First-principles data

DFT (r2SCAN) predicts that orthorhombic YCrO₃ has a computed bandgap of 2.5 eV.
hybrid DFT (HSE06) gives Al₂SnSe (space group I4̄2d, #122) a computed bandgap of 1.6 eV.
r²SCAN+D4 predicts that TiTe₃ (space group P2₁/m, #11) has a computed bandgap of 0.0 eV.
hybrid DFT (HSE06) gives Na₅H₁₃C₄P₂O₁₆ (space group C2/c, #15) a computed bandgap of 7.0 eV.
hybrid DFT (HSE06) predicts that MgTiN₂ (space group R3̄m, #166) has a computed bandgap of 1.3 eV.
DFT (r2SCAN) gives In₈Mo(PF₆)₇F₆ (space group P1̄, #2) a computed bandgap of 0.7 eV.
hybrid DFT (HSE06) predicts that AgAuI₄ (space group C2/c, #15) has a computed bandgap of 0.7 eV.
DFT (r2SCAN) gives HoFe₃Ge₂ (space group Pnma, #62) (remark: 4f levels left out) a computed bandgap of 0.0 eV.
hybrid DFT (HSE06) gives ScVO₃ (space group Pnma, #62) a computed bandgap of 2.7 eV.
Experimentally, AgGaSnSe4 (tetragonal) has a band gap of 1.7 eV. hybrid DFT (HSE06) gives AgGaSnSe₄ (space group I4̄, #82) a computed bandgap of 1.8 eV.
hybrid DFT (HSE06) predicts that GeSiTe₃ (space group R3̄, #148) has a computed bandgap of 0.0 eV.
DFT (r2SCAN) predicts that Lu₄Zr₃O₁₂ (space group P1̄, #2) has a computed bandgap of 4.6 eV.
G0W0 with spin-orbit coupling gives Rb2TiO3 (space group Cmce) a computed bandgap of 6.6 eV.
hybrid DFT (HSE06) gives elpasolite Cs₂LiLuCl₆ a computed bandgap of 6.8 eV.
an optimally tuned hybrid with spin-orbit coupling predicts that MgHgSe2 (space group I-42d) has a computed bandgap of 2.0 eV.
DD-RSH-CAM with spin-orbit coupling predicts that MgZn₄S₅ (space group P3m1, #156) has a computed bandgap of 4.2 eV.